Calculated properties

r2SCAN+rVV10 gives MgCl2·2H2O in C2/m, no. 12 a principal EFG component V_zz at the Mg site of -2.26 ×10²¹ V/m², a Mg-site field-gradient asymmetry parameter of 0.21, an abs(C_Q) for Mg of 10.9 MHz, a highest Mg NQR frequency of 3.24 MHz, a principal EFG component V_zz at the O site of -15.5 ×10²¹ V/m² and an O-site field-gradient asymmetry parameter of 0.67.

r2SCAN+rVV10 gives TlScGeBr6 in P312, no. 149 a principal EFG component V_zz at the Tl site of -1.64 ×10²¹ V/m², a Tl-site field-gradient asymmetry parameter of 0.00, a principal EFG component V_zz at the Sc site of -0.27 ×10²¹ V/m², a Sc-site field-gradient asymmetry parameter of 0.00, an abs(C_Q) for Sc of 1.44 MHz and a highest Sc NQR frequency of 0.309 MHz.

r2SCAN+rVV10 gives SbClF10 in Pbcm, no. 57 a principal EFG component V_zz at the Sb site of -5.62 ×10²¹ V/m², a Sb-site field-gradient asymmetry parameter of 0.21, an abs(C_Q) for Sb of 73.8 MHz, a highest Sb NQR frequency of 22.0 MHz, a principal EFG component V_zz at the Cl site of -20.3 ×10²¹ V/m² and a Cl-site field-gradient asymmetry parameter of 0.43.

r²SCAN gives CuCrSnS4 in Imma a principal EFG component V_zz at the Cu site of -0.28 ×10²¹ V/m², a Cu-site field-gradient asymmetry parameter of 0.00, an abs(C_Q) for Cu of 1.47 MHz, a highest Cu NQR frequency of 0.737 MHz, a principal EFG component V_zz at the Cr site of -0.38 ×10²¹ V/m² and a Cr-site field-gradient asymmetry parameter of 0.96.

r²SCAN gives LiEu2Si3 in C2/m, no. 12 a principal EFG component V_zz at the Li site of 0.21 ×10²¹ V/m², a Li-site field-gradient asymmetry parameter of 0.03, an abs(C_Q) for Li of 0.204 MHz and a highest Li NQR frequency of 0.102 MHz.

r²SCAN gives Rh2Zn6Ga in C2/m a principal EFG component V_zz at the Rh site of 3.79 ×10²¹ V/m², a Rh-site field-gradient asymmetry parameter of 0.97, a principal EFG component V_zz at the Ga site of 11.1 ×10²¹ V/m², a Ga-site field-gradient asymmetry parameter of 0.46, an abs(C_Q) for Ga of 45.9 MHz and a highest Ga NQR frequency of 23.7 MHz.

r2SCAN+rVV10 predicts that Sn4OSe3 in Pmn2_1, no. 31 has a principal EFG component V_zz at the O site of -7.52 ×10²¹ V/m², an O-site field-gradient asymmetry parameter of 0.14, an abs(C_Q) for O of 4.65 MHz and a highest O NQR frequency of 1.39 MHz.

r²SCAN gives ScMnSb2 in P4/nmm a principal EFG component V_zz at the Sc site of -1.22 ×10²¹ V/m², a Sc-site field-gradient asymmetry parameter of 0.00, an abs(C_Q) for Sc of 6.52 MHz, a highest Sc NQR frequency of 1.40 MHz, a principal EFG component V_zz at the Mn site of -0.41 ×10²¹ V/m² and a Mn-site field-gradient asymmetry parameter of 0.00.

r²SCAN predicts that NiRh4Zn2Ge in P4/mmm, no. 123 has a principal EFG component V_zz at the Ni site of 2.35 ×10²¹ V/m², a Ni-site field-gradient asymmetry parameter of 0.00, an abs(C_Q) for Ni of 9.21 MHz, a highest Ni NQR frequency of 4.61 MHz, a principal EFG component V_zz at the Rh site of 1.37 ×10²¹ V/m² and a Rh-site field-gradient asymmetry parameter of 0.11.

r2SCAN+rVV10 gives Cs3MoSe3 in C2/m, no. 12 a principal EFG component V_zz at the Mo site of -3.12 ×10²¹ V/m², a Mo-site field-gradient asymmetry parameter of 0.33, an abs(C_Q) for Mo of 1.66 MHz and a highest Mo NQR frequency of 0.487 MHz.

r²SCAN gives Li2ZrWN4 in Pmn2_1, no. 31 a principal EFG component V_zz at the Li site of 0.16 ×10²¹ V/m², a Li-site field-gradient asymmetry parameter of 0.44, an abs(C_Q) for Li of 0.155 MHz, a highest Li NQR frequency of 0.080 MHz, a principal EFG component V_zz at the Zr site of 4.07 ×10²¹ V/m² and a Zr-site field-gradient asymmetry parameter of 0.12.

r2SCAN+rVV10 gives K2BrCl in R-3m, no. 166 a principal EFG component V_zz at the K site of 0.023 ×10²¹ V/m², a K-site field-gradient asymmetry parameter of 0.00, an abs(C_Q) for K of 0.033 MHz, a highest K NQR frequency of 0.016 MHz, a principal EFG component V_zz at the Br site of 1.30 ×10²¹ V/m² and a Br-site field-gradient asymmetry parameter of 0.00.